{"compound": "polar orthorhombic hafnium oxide", "space_group": "Pca2_1", "system": "substitutional yttrium impurity at the hafnium site paired with a substitutional tantalum impurity at the hafnium site (YHf–TaHf), charge -1, spin 1/2, about C1 symmetry, nucleus: O with 3 Hf at 2.13 to 2.25 Å and 1 Ta at 2.14 Å, 2.14 Å from the atom with the most spin", "method": "DD-PBE0 on HSE06 geometries", "remark": "the electron may be partly the host's own", "¹⁷O A_iso [MHz]": 1.18, "anisotropic ¹⁷O hyperfine coupling constant b (A∥ = a + 2b) [MHz]": -3.50, "spin density integrated over the atom's Voronoi cell [electrons]": 0.040}